Relaxed structures from a DFT study of Zn on Ga's site at the threading screw (c-type) dislocation in GaN (P63mc)

They can include metastable forms and reference structures, such as a clean host or a free molecule. Learned potentials proposed many of the starting structures, and made any amorphous part.

The defect in the dipole's cell (Ga335N336Zn, charge +1), relaxed in r2SCAN:
672
Lattice="17.5781 -19.2567 2.5678 20.6375 19.2567 -2.5087 0 0 10.3674" pbc="T T T"
N 15.379 13.302 -1.377
N 16.966 10.536 -1.335
N 23.314 10.561 -1.306
N 24.895 13.328 -1.293
N 20.139 10.552 -1.243
N 18.546 13.312 -1.181
N 21.722 13.323 -1.158
N 23.292 16.093 -0.988
Ga 13.75 8.697 -0.915
Ga 26.522 8.731 -0.893
N 20.116 16.083 -0.939
Ga 15.347 11.45 -0.792
Ga 15.344 5.949 -0.661
Ga 24.923 5.989 -0.688
Ga 16.942 8.702 -0.683
Ga 23.33 8.727 -0.672
Ga 24.926 11.477 -0.735
Ga 20.136 8.716 -0.601
Ga 18.538 11.458 -0.614
Ga 21.732 11.469 -0.597
Ga 16.939 14.204 -0.559
Ga 18.541 5.963 -0.514
Ga 21.733 5.978 -0.521
Ga 20.13 14.211 -0.454
Ga 23.323 14.222 -0.508
Ga 23.327 3.244 -0.361
Ga 16.953 3.213 -0.333
Ga 20.144 3.225 -0.288
N 4.25 3.241 -0.249
Ga 18.524 16.955 -0.226
Ga 21.707 16.964 -0.219
Ga 12.197 0.462 0.015
Ga 15.384 0.467 -0.015
Ga 18.568 0.471 -0.005
Ga 21.744 0.484 -0.002
N 32.815 3.219 0.038
N 7.497 3.231 0.058
N 9.264 0.388 0.232
Ga 2.635 2.289 0.235
Ga 23.383 -2.267 0.374
Ga 5.83 2.287 0.353
Ga 34.462 2.265 0.407
N 28.281 -3.154 0.502
Ga 13.823 -2.283 0.476
N 9.054 5.952 0.501
N 31.237 5.969 0.483
Ga 26.585 -2.254 0.622
N 29.593 3.231 0.639
Ga 31.258 2.282 0.701
N 10.621 8.706 0.697
N 29.657 8.729 0.734
Ga 24.981 -5.019 0.782
N 8.947 -3.146 0.772
N 10.741 3.214 0.805
N 7.429 -5.925 0.916
Ga 12.242 -5.022 0.904
Ga 10.633 -2.243 0.933
Ga 9.052 2.385 0.87
Ga 7.395 5.032 0.872
Ga 32.88 5.027 0.87
N 28.067 5.965 0.925
N 12.223 5.946 0.97
N 13.793 8.699 1.041
Ga 10.65 -7.768 1.139
Ga 26.569 -7.782 1.083
Ga 8.986 7.778 1.15
N 26.487 8.73 1.062
Ga 28.157 -5.002 1.197
N 31.388 -3.17 1.181
N 15.39 11.444 1.162
N 24.9 11.495 1.22
N 5.813 -3.164 1.314
N 26.52 3.153 1.316
Ga 29.718 5.038 1.317
N 15.373 5.922 1.296
N 24.911 5.946 1.267
N 16.965 8.689 1.271
N 23.317 8.717 1.282
N 18.554 11.463 1.339
Ga 9.062 -4.983 1.359
N 13.801 3.138 1.433
Ga 10.584 5.024 1.389
N 18.554 5.933 1.44
N 21.734 5.944 1.433
N 20.14 8.705 1.353
N 21.727 11.478 1.356
N 16.976 14.222 1.395
N 23.309 14.252 1.446
Ga 7.478 -7.769 1.495
Ga 29.74 -7.793 1.453
N 34.523 -3.173 1.536
Ga 12.164 7.785 1.537
Ga 28.116 7.807 1.541
N 20.138 14.235 1.5
Ga 29.764 -2.228 1.586
N 28.404 0.336 1.594
N 16.973 3.166 1.624
N 23.342 3.177 1.595
Ga 31.332 -5.045 1.706
N 7.163 -0.37 1.662
N 20.157 3.178 1.667
Ga 13.757 10.534 1.652
Ga 26.523 10.567 1.712
N 18.547 16.992 1.728
N 21.714 17.002 1.735
Ga 5.876 -5.03 1.782
N 4.165 -0.39 1.807
Ga 28.175 2.31 1.817
Ga 26.539 5.053 1.801
Ga 15.347 7.782 1.839
Ga 24.934 7.808 1.839
Ga 7.396 -2.252 1.887
N 1.025 -0.409 1.859
N 32.894 -0.386 1.912
N 36.073 -0.413 1.932
N 15.413 0.395 1.941
N 24.978 0.404 1.913
Ga 13.752 5.027 1.865
Ga 16.951 10.526 1.896
Ga 23.335 10.558 1.923
Ga 15.37 13.255 1.855
Ga 24.93 13.318 1.935
N 29.598 -0.284 2.031
N 12.251 0.291 1.97
N 18.588 0.418 1.951
N 21.774 0.424 1.954
Ga 12.229 2.22 2.049
Ga 18.545 7.791 1.994
Ga 21.74 7.804 1.994
Ga 20.142 10.545 1.988
Ga 18.546 13.283 2.048
Ga 16.949 5.042 2.092
Ga 23.34 5.058 2.07
Ga 21.736 13.3 2.071
Ga 4.25 -2.279 2.188
Ga 32.921 -2.306 2.189
N 2.62 2.352 2.191
Ga 20.145 5.051 2.153
Ga 23.324 16.057 2.239
N 15.396 -16.032 2.319
N 18.61 -16.023 2.256
N 17.015 -2.337 2.271
N 20.207 -2.327 2.252
N 23.411 -2.328 2.332
Ga 8.805 0.345 2.307
Ga 15.379 2.288 2.311
Ga 24.946 2.312 2.255
N 5.806 2.381 2.302
Ga 20.132 16.04 2.289
N 13.835 -2.361 2.427
Ga 18.562 2.3 2.387
Ga 21.75 2.309 2.381
N 34.441 2.342 2.366
N 17.002 -13.291 2.508
N 20.213 -13.284 2.512
N 18.613 -5.072 2.479
N 21.811 -5.065 2.529
N 18.609 -10.55 2.607
N 17.011 -7.813 2.628
N 20.213 -7.808 2.614
N 15.418 -5.081 2.579
N 26.643 -2.36 2.592
Ga 2.605 0.463 2.592
Ga 5.718 0.475 2.584
N 13.794 -13.29 2.666
N 23.427 -13.288 2.691
N 15.405 -10.553 2.687
N 21.817 -10.546 2.683
N 25.009 -5.057 2.737
Ga 13.844 -0.459 2.746
Ga 17.001 -0.454 2.691
Ga 20.174 -0.447 2.69
Ga 23.349 -0.441 2.711
Ga 34.505 0.443 2.709
Ga 31.401 0.529 2.736
Ga 37.664 0.454 2.675
N 31.229 2.403 2.679
Ga 17.018 -16.974 2.812
N 13.812 -7.816 2.793
N 23.414 -7.802 2.754
Ga 26.494 -0.475 2.751
N 8.966 2.271 2.827
N 7.424 5.062 2.825
N 32.847 5.068 2.827
N 12.202 -10.537 2.912
N 25.018 -10.549 2.916
N 12.231 -5.091 2.856
N 10.678 -2.421 2.893
N 26.603 -7.797 3.038
Ga 18.61 -3.203 2.971
Ga 21.792 -3.195 3.006
Ga 4.205 3.213 2.977
Ga 15.422 -14.227 3.136
Ga 18.61 -14.221 3.064
Ga 21.796 -14.22 3.148
N 10.609 -7.772 3.096
Ga 15.44 -3.211 3.061
Ga 10.717 -0.535 3.103
N 9.033 7.769 3.108
Ga 17.018 -11.472 3.24
Ga 20.203 -11.467 3.24
Ga 17.025 -5.962 3.2
Ga 20.204 -5.955 3.178
N 28.202 -5.06 3.153
Ga 24.982 -3.185 3.185
Ga 15.43 -8.72 3.342
Ga 18.612 -8.714 3.255
Ga 21.795 -8.71 3.321
Ga 23.384 -5.949 3.308
N 9.009 -4.992 3.32
Ga 7.379 3.18 3.27
Ga 32.878 3.195 3.262
N 29.635 5.014 3.281
Ga 13.831 -11.467 3.393
Ga 23.386 -11.468 3.402
N 29.785 -7.797 3.41
Ga 13.852 -5.974 3.38
Ga 12.3 -3.241 3.359
N 10.628 4.973 3.351
Ga 24.974 -8.714 3.538
N 7.433 -7.756 3.452
N 29.923 -2.467 3.523
N 12.205 7.755 3.495
N 28.07 7.788 3.498
Ga 12.24 -8.703 3.57
Ga 26.556 -5.956 3.61
N 13.788 10.532 3.608
Ga 10.654 -11.461 3.684
Ga 10.654 -5.933 3.723
N 31.411 -5.081 3.656
N 5.844 -4.981 3.741
Ga 28.19 -3.244 3.725
Ga 8.98 5.925 3.725
Ga 31.291 5.943 3.71
N 26.488 10.561 3.667
N 7.428 -2.171 3.846
N 27.968 2.22 3.761
N 13.796 4.987 3.822
N 26.467 5.028 3.755
N 15.376 7.766 3.794
N 24.899 7.796 3.794
N 16.962 10.54 3.85
N 15.367 13.311 3.808
Ga 9.064 -8.693 3.899
Ga 28.15 -8.717 3.873
Ga 29.66 3.189 3.889
N 18.552 7.782 3.947
N 21.726 7.793 3.947
Ga 10.572 8.698 3.924
N 20.139 10.551 3.941
N 23.314 10.56 3.877
N 24.895 13.327 3.891
Ga 29.749 -5.975 4.048
Ga 9.079 -3.165 3.977
N 12.242 2.177 3.994
Ga 10.565 3.138 3.997
N 16.967 5.013 4.046
N 23.307 5.036 4.022
Ga 29.703 8.719 3.961
N 18.545 13.311 4.003
N 21.721 13.322 4.025
Ga 7.478 -5.93 4.143
N 32.986 -2.281 4.132
N 4.255 -2.232 4.144
N 20.14 5.028 4.106
Ga 29.757 -0.702 4.205
N 24.87 2.273 4.205
Ga 12.154 5.931 4.197
Ga 28.111 5.967 4.152
N 20.116 16.081 4.245
N 23.293 16.092 4.196
N 15.382 2.247 4.265
N 18.557 2.265 4.341
N 21.725 2.274 4.333
Ga 13.749 8.698 4.269
Ga 26.523 8.727 4.291
Ga 31.389 -3.306 4.432
Ga 15.342 11.455 4.391
Ga 24.926 11.475 4.449
Ga 5.897 -3.176 4.539
N 2.647 0.503 4.545
N 5.85 0.537 4.516
Ga 26.5 3.245 4.538
Ga 15.343 5.95 4.522
Ga 24.922 5.984 4.494
Ga 16.94 8.704 4.5
Ga 23.33 8.726 4.511
N 16.973 -0.491 4.646
N 20.15 -0.484 4.643
N 37.679 0.492 4.628
Ga 20.135 8.717 4.583
Ga 18.537 11.457 4.57
Ga 21.732 11.469 4.586
Ga 16.936 14.201 4.627
N 13.775 -0.509 4.702
N 23.3 -0.483 4.661
N 26.373 -0.488 4.686
N 31.315 0.38 4.698
N 34.509 0.485 4.653
Ga 13.741 3.2 4.656
Ga 18.539 5.965 4.669
Ga 21.731 5.979 4.662
Ga 20.129 14.21 4.73
Ga 23.322 14.221 4.675
N 17.005 -16.917 4.768
Ga 34.532 -3.24 4.767
Ga 16.949 3.214 4.85
Ga 23.317 3.245 4.82
N 18.595 -3.229 4.925
Ga 7.507 -0.403 4.901
Ga 27.974 0.507 4.876
N 4.251 3.242 4.934
Ga 20.137 3.227 4.895
N 18.605 -14.175 5.018
N 15.39 -3.234 5.017
N 21.797 -3.225 4.962
Ga 4.261 -0.449 5.041
Ga 18.52 16.952 4.955
Ga 21.707 16.964 4.964
N 15.405 -14.183 5.091
N 21.803 -14.165 5.101
N 20.21 -5.966 5.132
N 25.001 -3.223 5.142
Ga 1.064 -0.461 5.088
Ga 32.928 -0.519 5.109
N 10.463 -0.406 5.083
N 17.006 -11.444 5.194
N 20.209 -11.438 5.193
N 18.609 -8.705 5.208
N 17.003 -5.969 5.154
Ga 36.1 -0.476 5.162
Ga 12.196 0.462 5.199
Ga 15.38 0.467 5.169
Ga 18.559 0.471 5.179
Ga 21.722 0.484 5.182
Ga 24.849 0.519 5.154
N 7.497 3.232 5.242
N 32.793 3.19 5.226
N 13.803 -11.447 5.348
N 15.403 -8.707 5.296
N 21.815 -8.705 5.275
N 13.794 -5.965 5.337
N 23.416 -5.965 5.265
N 12.165 -3.207 5.323
N 23.412 -11.447 5.356
N 9.264 0.389 5.416
Ga 2.636 2.289 5.419
Ga 15.42 -16.06 5.547
Ga 18.605 -16.049 5.485
N 12.198 -8.705 5.526
N 25.016 -8.716 5.495
Ga 17.002 -2.285 5.5
Ga 20.184 -2.28 5.48
Ga 5.83 2.287 5.537
N 10.606 -11.47 5.642
N 26.614 -5.959 5.569
Ga 23.364 -2.268 5.556
Ga 34.462 2.257 5.59
Ga 17.014 -13.303 5.738
Ga 20.196 -13.296 5.741
N 10.589 -5.937 5.683
Ga 18.606 -5.037 5.709
N 28.218 -3.184 5.676
Ga 13.822 -2.284 5.66
N 9.054 5.953 5.685
N 31.228 5.954 5.667
Ga 18.608 -10.546 5.837
N 28.197 -8.725 5.831
Ga 20.202 -7.79 5.844
Ga 15.423 -5.039 5.81
Ga 21.791 -5.034 5.758
Ga 26.536 -2.261 5.799
N 29.573 3.178 5.839
Ga 13.835 -13.303 5.892
Ga 23.379 -13.302 5.917
Ga 15.424 -10.548 5.916
Ga 21.793 -10.544 5.913
N 9.019 -8.703 5.855
Ga 17.017 -7.793 5.859
Ga 31.252 2.214 5.925
N 10.621 8.709 5.88
N 29.656 8.726 5.918
Ga 13.831 -7.792 6.024
Ga 23.387 -7.791 5.983
N 29.784 -5.95 6.004
Ga 24.969 -5.028 5.967
N 8.946 -3.147 5.956
N 10.741 3.215 5.989
Ga 24.979 -10.555 6.144
Ga 12.239 -10.546 6.14
N 7.429 -5.927 6.1
Ga 12.241 -5.023 6.088
Ga 10.632 -2.244 6.117
Ga 9.053 2.386 6.054
Ga 7.396 5.032 6.056
Ga 32.872 5.012 6.051
N 28.065 5.957 6.106
N 12.222 5.948 6.154
N 13.792 8.703 6.224
N 26.487 8.728 6.246
Ga 10.649 -7.771 6.323
Ga 26.564 -7.789 6.267
Ga 8.987 7.78 6.334
N 15.386 11.452 6.345
Ga 28.138 -5.015 6.381
N 31.335 -3.14 6.37
N 24.901 5.957 6.449
N 24.899 11.495 6.404
Ga 9.062 -4.984 6.543
N 5.813 -3.165 6.498
N 26.479 3.181 6.498
Ga 29.712 5.018 6.499
N 15.372 5.923 6.479
N 16.962 8.692 6.455
N 20.137 8.709 6.537
N 23.314 8.721 6.465
N 18.551 11.468 6.523
N 21.724 11.481 6.54
Ga 29.737 -7.793 6.636
N 13.8 3.139 6.617
Ga 10.584 5.024 6.573
N 18.551 5.936 6.624
N 21.728 5.95 6.617
N 16.969 14.232 6.581
N 23.307 14.253 6.63
Ga 7.477 -7.771 6.678
N 34.517 -3.183 6.724
Ga 29.661 -2.215 6.733
Ga 12.164 7.787 6.721
Ga 28.116 7.803 6.723
N 20.134 14.238 6.684
N 7.164 -0.371 6.846
N 16.97 3.167 6.807
N 23.322 3.189 6.778
Ga 13.755 10.538 6.836
Ga 31.315 -5.029 6.885
N 28.078 0.374 6.87
N 20.149 3.181 6.851
Ga 26.523 10.566 6.895
N 18.539 16.996 6.909
N 21.709 17.003 6.919
Ga 5.876 -5.031 6.966
N 1.034 -0.41 7.043
N 4.168 -0.391 6.991
N 32.973 -0.421 7.047
Ga 28.111 2.318 6.985
Ga 13.751 5.028 7.049
Ga 26.526 5.064 6.981
Ga 15.346 7.784 7.023
Ga 24.93 7.814 7.023
Ga 15.364 13.263 7.037
Ga 7.396 -2.253 7.071
N 36.098 -0.416 7.118
N 15.41 0.396 7.125
N 18.58 0.419 7.135
N 21.753 0.427 7.139
N 24.917 0.425 7.112
Ga 16.948 10.53 7.079
Ga 23.333 10.561 7.107
Ga 24.929 13.319 7.118
N 12.249 0.291 7.154
Ga 12.228 2.22 7.233
Ga 18.543 7.793 7.177
Ga 21.737 7.808 7.178
Ga 20.139 10.548 7.171
Ga 18.541 13.289 7.232
N 29.278 -0.289 7.26
Ga 16.948 5.043 7.275
Ga 20.141 5.054 7.337
Ga 23.333 5.066 7.253
Ga 21.733 13.303 7.254
N 18.611 -16.022 7.44
Ga 4.25 -2.279 7.372
N 20.202 -2.327 7.437
Ga 32.909 -2.297 7.363
Ga 24.922 2.327 7.44
N 2.623 2.352 7.375
Ga 23.321 16.058 7.422
N 15.395 -16.031 7.504
N 17.013 -2.337 7.455
N 23.4 -2.323 7.516
Ga 8.805 0.345 7.491
Ga 15.377 2.288 7.495
N 5.808 2.381 7.486
Ga 20.126 16.043 7.472
N 13.834 -2.362 7.611
Ga 18.557 2.301 7.571
Ga 21.74 2.312 7.563
N 34.447 2.338 7.552
N 17.001 -13.291 7.692
N 20.213 -13.284 7.696
N 18.611 -5.073 7.663
N 21.809 -5.065 7.713
N 13.787 -13.299 7.848
N 18.608 -10.55 7.79
N 17.01 -7.815 7.812
N 20.212 -7.808 7.798
N 15.416 -5.082 7.763
N 26.619 -2.328 7.778
Ga 2.609 0.463 7.777
Ga 5.72 0.475 7.768
N 23.428 -13.287 7.875
N 15.402 -10.556 7.87
N 21.817 -10.545 7.867
N 23.414 -7.8 7.938
N 25.007 -5.049 7.924
Ga 13.842 -0.459 7.93
Ga 16.998 -0.454 7.876
Ga 20.165 -0.447 7.875
Ga 23.331 -0.435 7.894
Ga 26.486 -0.424 7.879
Ga 34.521 0.429 7.886
Ga 37.675 0.453 7.861
Zn 31.627 0.619 7.938
N 31.224 2.487 7.9
Ga 17.02 -16.974 7.995
N 13.811 -7.819 7.977
N 12.23 -5.092 8.04
N 8.967 2.271 8.011
N 7.425 5.062 8.009
N 32.861 5.097 8.005
N 12.198 -10.543 8.096
N 25.019 -10.546 8.1
N 10.677 -2.421 8.077
Ga 18.61 -14.221 8.248
N 26.605 -7.788 8.224
Ga 15.439 -3.212 8.245
Ga 18.608 -3.204 8.154
Ga 21.79 -3.194 8.19
Ga 4.206 3.214 8.161
Ga 15.42 -14.228 8.32
Ga 21.796 -14.219 8.332
N 10.608 -7.774 8.28
N 28.204 -5.033 8.342
Ga 10.717 -0.535 8.287
N 9.034 7.77 8.291
Ga 17.017 -11.472 8.424
Ga 20.203 -11.466 8.424
Ga 18.612 -8.714 8.439
Ga 17.024 -5.963 8.383
Ga 20.203 -5.955 8.362
Ga 24.982 -3.172 8.366
Ga 32.893 3.228 8.442
Ga 15.429 -8.722 8.525
Ga 21.796 -8.709 8.505
Ga 23.385 -5.946 8.492
N 9.009 -4.992 8.504
Ga 12.299 -3.241 8.543
Ga 7.38 3.18 8.454
N 10.629 4.973 8.535
N 29.638 5.05 8.455
Ga 13.828 -11.472 8.576
Ga 23.386 -11.467 8.586
N 7.433 -7.756 8.636
N 29.784 -7.789 8.594
Ga 13.851 -5.976 8.564
Ga 24.976 -8.709 8.722
N 29.922 -2.411 8.712
N 12.205 7.755 8.679
N 28.069 7.798 8.68
Ga 12.238 -8.706 8.753
Ga 26.558 -5.944 8.794
N 31.404 -5.064 8.835
N 13.791 10.531 8.792
Ga 10.651 -11.469 8.867
Ga 10.654 -5.934 8.907
N 5.843 -4.981 8.924
Ga 28.184 -3.21 8.908
N 28.005 2.281 8.942
N 26.472 5.042 8.938
Ga 8.981 5.926 8.909
Ga 31.298 5.959 8.89
N 26.488 10.564 8.851
N 7.427 -2.171 9.03
Ga 29.702 3.227 9.045
N 13.797 4.987 9.006
N 15.378 7.765 8.978
N 24.899 7.8 8.978
Ga 9.063 -8.695 9.082
Ga 28.15 -8.713 9.057
Ga 29.855 -0.592 9.139
N 18.554 7.78 9.13
N 21.727 7.793 9.131
Ga 10.573 8.698 9.108
Ga 29.704 8.724 9.144
Ga 29.747 -5.966 9.231
Ga 9.078 -3.165 9.161
N 12.243 2.178 9.178
Ga 10.566 3.138 9.181
N 16.969 5.012 9.23
N 23.311 5.036 9.207
Ga 7.477 -5.93 9.327
N 32.968 -2.252 9.32
N 4.252 -2.232 9.328
N 20.143 5.026 9.29
Ga 28.116 5.979 9.336
N 15.385 2.247 9.449
N 24.892 2.284 9.393
Ga 12.155 5.931 9.381
N 18.562 2.265 9.525
N 21.735 2.274 9.518
Ga 31.385 -3.293 9.614
Ga 5.895 -3.175 9.723
N 2.641 0.502 9.729
N 5.848 0.536 9.701
Ga 26.509 3.272 9.728
N 16.98 -0.49 9.831
N 20.167 -0.482 9.83
N 23.339 -0.478 9.849
N 34.461 0.48 9.847
N 37.663 0.491 9.815
Ga 13.743 3.2 9.84
Ga 34.518 -3.225 9.947
N 13.777 -0.508 9.886
N 26.497 -0.439 9.855
N 17.01 -16.917 9.952
N 31.227 0.445 9.966
Ga 28.005 0.654 10.031
N 18.602 -3.226 10.109
N 21.811 -3.22 10.147
Ga 7.506 -0.403 10.085
N 18.608 -14.173 10.202
N 15.393 -3.232 10.201
Ga 4.258 -0.449 10.225
N 15.409 -14.181 10.275
N 21.805 -14.164 10.285
N 17.006 -5.967 10.337
N 20.214 -5.963 10.316
N 25.035 -3.202 10.329
Ga 1.055 -0.461 10.272
Ga 32.869 -0.506 10.318
Ga 36.077 -0.475 10.344
N 10.464 -0.405 10.267
Ga 24.901 0.519 10.319
N 17.008 -11.442 10.377
N 20.211 -11.436 10.377
N 18.612 -8.703 10.392
N 23.425 -5.957 10.449
N 13.809 -11.437 10.531
N 23.414 -11.445 10.54
N 15.406 -8.703 10.479
N 21.818 -8.701 10.459
N 13.796 -5.963 10.52
N 12.166 -3.206 10.506
Ga 15.424 -16.059 10.728
Ga 18.608 -16.048 10.668
N 12.2 -8.7 10.709
N 25.021 -8.711 10.679
Ga 17.006 -2.284 10.684
Ga 20.193 -2.28 10.664
N 10.61 -11.457 10.823
N 26.629 -5.946 10.753
Ga 17.018 -13.301 10.921
Ga 20.198 -13.294 10.925
N 10.59 -5.935 10.866
Ga 18.609 -5.035 10.893
Ga 21.796 -5.03 10.942
Ga 18.61 -10.544 11.021
N 9.02 -8.698 11.038
N 28.2 -8.723 11.014
Ga 17.019 -7.79 11.042
Ga 20.205 -7.788 11.028
Ga 15.425 -5.038 10.993
Ga 13.845 -13.29 11.076
Ga 23.38 -13.3 11.101
Ga 15.429 -10.542 11.1
Ga 21.795 -10.542 11.096
Ga 13.834 -7.789 11.207
Ga 23.391 -7.786 11.167
N 29.795 -5.951 11.187
Ga 24.981 -10.552 11.327
Ga 12.243 -10.539 11.323
